First-principles data

[PBEsol] GaAlS3 (Pnma), (010) surface, 7.1 Å film: ionization potential = 6.6 eV